Simulation summary

Formula  Symmetry  Case  Theory  Remark  WF [eV]  experimental value
NiO  Fm-3m  (110) surface, 7.2 Å film  LDA  doubtful  5.23  NiO (Fm-3m): work function = 6.3 eV (photoemission spectroscopy)
silver indium telluride  R3̄m  (112̄0) face, film thickness 6.3 Å  optB88-vdW  -  4.84  -
LuGa3  Pm-3m  (111) surface, 7.2 Å film  LDA  -  4.34  -
Ni3Ga4  C2/m  (001) surface, 9.1 Å film  GGA-PBEsol  -  4.51  -
TiNiSi2  -  (100) film, about 8 Å thick (on the ordered crystal's own axes)  r²SCAN  -  4.35  -
alumina  -  (0001)-oriented slab, thickness ~9 Å, V replacing the outermost Al atoms  optB88-vdW  -  3.25  -
ordered W₀.₅Mo₀.₅S₂  -  point defect Ga_W in a sheet, doped with 25% gallium  GGA-PBEsol  -  5.64  -
ordered CoGe₀.₅Si₀.₅  C2/m  (100) face, film thickness 11.6 Å  r²SCAN  -  4.50  -
L12 ScPt₃  Pm3̄m  (111) face, film thickness 4.6 Å  GGA-PBE  -  4.75  -
cubic niobium carbide  -  (110) face, film thickness 6.3 Å  GGA-PBEsol  -  4.04  NbC (Fm-3m): work function = 3.8 eV
PdNiGe₂  Pmc2₁  (010) face, film thickness 5.9 Å  GGA-PBE  -  4.21  -
CdCrSe2  R3m  (11-20) surface, 6.2 Å film  WC  -  4.58  -
CoNiGeSi  P4mm  (110) surface, 4.4 Å film  optB88-vdW  -  4.78  -
Zr2Ag  -  (001) film, about 12 Å thick, with Ti for the outermost Zr  WC  -  3.15  -
CoNi2Si6  I4/mmm  (100) surface, 3.8 Å film  GGA-PBE  -  4.53  -
WTiO4  P21/c  (001) surface, 7.5 Å film  GGA-PBE  -  4.24  -
LaTiSi2  Pmn21  (100) surface, 9.3 Å film  LDA  -  3.44  -
VGeSn  Fdd2  (010) face, film thickness 9.0 Å  GGA-PBEsol  -  4.34  -
BiTaS₂Se₂  Cm  2D form, 1-layer  rSCAN  doubtful  5.91  -
C49 zirconium disilicide  -  (001) face, film thickness 3.7 Å  GGA-PBE  -  4.18  ZrSi2 (Cmcm): work function = 3.95 eV
MoPt2  Immm  (010) surface, 5.9 Å film  GGA-PBE  -  4.76  -
HfNb₂CN₂  P3̄m1  (101̄0) face, film thickness 8.2 Å  GGA-PBEsol  -  4.14  -
monoclinic trinickel tetraselenide  -  (001) face, film thickness 5.3 Å  r²SCAN  -  5.41  -
CsCl-type YIr  -  (110) face, film thickness 4.8 Å  r²SCAN  -  3.48  -